Calculated properties

crystal & symmetry & system & theory & remark & result & measured \\
\hline
MgSiN2 & P3m1 & (11-20) surface, 7.7 Å film & PET-OMat-S+D3(BJ) (machine-learned potential) & - & surface energy 1.4 J/m² & - \\
Pd2Pt2Te3SeS4 & - & 2D form & PBEsol & - & mean distance to the nearest neighbour 2.336 Å; height between the outermost atoms 2.178 Å; lattice constant a 7.873 Å; lattice constant b 8.093 Å; mean distance from Se to its 3 nearest neighbours 2.476 Å; mean distance from Te to its 3 nearest neighbours 2.601 Å & - \\
SnGeF4 & P21 & 2D form, 2 monolayers & HSEsol & - & electron affinity 2.3 eV & - \\
sodium lanthanum telluride NaLaTe2 & R-3m & (10-10) slab, t_film = 5.3 Å & PBEsol & - & computed smallest direct gap 0.587 eV & - \\
half-Heusler HfNiSi(110) surface & - & t_film = 4.0 Å & PBEsol & - & ionization potential 4.0 eV & - \\
Al5InP3As3(010) surface & Cm & t_film = 12.0 Å & PBEsol & - & surface energy 0.8 J/m² & - \\
Ge3Sb2S3Te3 & Cm & - & PBEsol & - & volume 26 Å³ per atom & - \\
niobium vanadium nitride Nb2VN3 & Pmn21 & (100) slab, t_film = 5.8 Å & RPBE & - & work function 3.8 eV & - \\
Heusler MnCo2Si & Fm-3m & neutral Si vacancy, 32-atom cell, from the pure elements & PET-OMat-S (machine-learned potential) & - & defect formation energy 3.2 eV & - \\
AlNi & P4/mmm & - & PBE & doubtful & density 5.875 g/cm³; mean distance to the nearest neighbour 2.506 Å; mean distance from Ni to its 12 nearest neighbours 2.632 Å; mean distance from Al to its 12 nearest neighbours 2.632 Å & AlNi (B2, Pm-3m): density = 5.9 g/cm³ (approximate) \\
InGaSeTe & P3m1 & point defect Bi_Se (next to 3 In), on 1 of 8 sublattice sites & PBE+D3(BJ) & - & substitution energy 1.9 eV & - \\
α-silicon nitride & - & - & r2SCAN & doubtful & energy of formation -1.3 eV per atom & formation enthalpy = -828.9 kJ/mol, or -1.227 eV/atom (α) \\